First-principles data

compound  space group  case  functional  result  lab value
monoclinic K2NaAlO3  C2/m, No. 12  -  r2SCAN  ΔHf -2.19 eV/atom  -
orthorhombic AgVO2(TeO3)  Pbcm, No. 57  -  r²SCAN+U  ρ 5.43 g/cm3  -
cubic zinc rhodium oxide(111) surface  Fd-3m, No. 227  -  r²SCAN+rVV10  surface energy per unit area 2.00 J/m^2  -
orthorhombic V12FeSi3  Pmmm, No. 47  -  r2SCAN  compression modulus 197 GPa  -
NaCuO2  C2/m  -  HSE06  computed electronic band gap 2.51 eV  -
orthorhombic silver metagermanate  P212121, No. 19  -  DD-r²SCANH with spin-orbit coupling  computed electronic band gap 1.68 eV  Ag2GeO3 (phase not stated): band gap = 1.8 eV
tetragonal Sr4Hf3O10  I4/mmm, No. 139  -  HSE06  computed electronic band gap 5.29 eV  -
monoclinic K2Cd3SnAs4  Cm, No. 8  -  r²SCAN+rVV10  mean atomic volume 27.5 A^3/atom  -
hexagonal Mg3Al  P63/mmc, No. 194  -  r2SCAN  ρ 2.01 g/cm3; E_compound − E_competing phases 19 meV/atom; E_coh per atom 2.17 eV/atom; DOS(EF) 0.47 per eV per atom  -
ZrGe2  Cmcm  -  r2SCAN  computed electronic band gap 0.00 eV  band gap = 0 eV (oC12 (ZrSi2), a metal, no gap)
hexagonal LiV2N3  P63/mcm, No. 193  -  r2SCAN  computed electronic band gap 0.00 eV  -
Lu4Zr3O12  P-1  (1-20) surface  r2SCAN  surface energy per unit area 1.15 J/m^2  -